First-principles data

- amorphous HfO2 on an amorphous SiO2 substrate, O vacancy with added F (charge +1; 1.2 Å into the amorphous HfO2 from the interface; nearest its centre are F at 0.0 Å, Hf at 2.1 Å and Hf at 2.2 Å) in a stack: PBEsol on HSE06 geometries (remark: atoms' shifts narrowly missed their lab check; one small model of the interface; includes a wider rearrangement of the stack) initial-state Hf 4f binding energy shift due to the defect, for a single atom 2.1 Å from the defect centre 0.02 eV, initial-state Hf 4f binding energy shift due to the defect, for a single atom 2.2 Å from the defect centre 0.42 eV, defect-induced initial-state O 1s binding-energy shift for one atom 2.7 Å from the defect center (lower-valued of 2 site types at that distance) 0.05 eV, defect-induced O 1s BE shift without final-state effects (one atom 2.7 Å from the defect center, higher signed value of the 2 site types there) 0.35 eV, initial-state O 1s binding energy shift due to the defect, for a single atom 2.8 Å from the defect centre -0.23 eV, initial-state Hf 4f binding energy shift due to the defect, for a single atom 2.9 Å from the defect centre -0.01 eV
- a-HfO2/ML-MoS2, O vacancy (charge +2; 1.1 Å into the amorphous HfO2 from the interface; nearest its centre are O at 1.1 Å, Hf at 1.9 Å and Hf at 2.5 Å) in a stack: PBEsol on HSE06+D3(BJ) geometries (remark: atoms' shifts narrowly missed their lab check; one small model of the interface; the defect has rebonded away from its first site) initial-state Hf 4f binding energy shift due to the defect, for a single atom 3.0 Å from the defect centre 0.62 eV, initial-state O 1s binding energy shift due to the defect, for a single atom 3.1 Å from the defect centre 0.59 eV, initial-state O 1s binding energy shift due to the defect, for a single atom 3.2 Å from the defect centre 0.37 eV, initial-state O 1s binding energy shift due to the defect, for a single atom 3.3 Å from the defect centre 0.27 eV, initial-state S 2p binding energy shift due to the defect, for a single atom 3.3 Å from the defect centre 0.22 eV, initial-state S 2p binding energy shift due to the defect, for a single atom 3.4 Å from the defect centre 0.28 eV
- Si(110)/SiO2/HfO2 stack, interstitial H (charge -1; 0.6 Å into the amorphous SiO2 from the SiO2/HfO2 interface nearest the channel's lower face; nearest its centre are H at 0.0 Å, Hf at 2.0 Å and O at 2.2 Å) in a stack: PBEsol on HSE06 geometries (remark: atoms' shifts narrowly missed their lab check; one small model of the interface) initial-state Hf 4f binding energy shift due to the defect, for a single atom 3.6 Å from the defect centre -0.08 eV, initial-state Si 2p binding energy shift due to the defect, for a single atom 3.6 Å from the defect centre -0.42 eV, initial-state O 1s binding energy shift due to the defect, for a single atom 3.7 Å from the defect centre -0.34 eV